Computed values

rVV10 gives Au2N2C2SO in Pm (biaxial ε∥ = +2%, (001) plane) a minimum optical phonon frequency ω_min at the Γ point (imaginary modes negative) of 47.96 cm⁻¹.
GGA-PBEsol predicts that InAl2P3 in I-4m2 (external pressure of 6 GPa) has a minimum optical phonon frequency ω_min at the Γ point (imaginary modes negative) of 74.70 cm⁻¹, an isotropic average of the lattice thermal conductivity tensor at room temperature of 24.08 W m⁻¹ K⁻¹, a κL perpendicular to c at room temperature of 28.18 W m⁻¹ K⁻¹ and a mean κ_lat of the monoisotopic crystal at room temperature of 24.12 W m⁻¹ K⁻¹.
r2SCAN+D3(BJ) gives TaWMo2S8 in P3m1 (+1% biaxial strain in the (0001) plane) a minimum optical phonon frequency ω_min at the Γ point (imaginary modes negative) of 17.86 cm⁻¹.
r²SCAN gives Au3PS4 in P-43m a minimum optical phonon frequency ω_min at the Γ point (imaginary modes negative) of -34.35 cm⁻¹.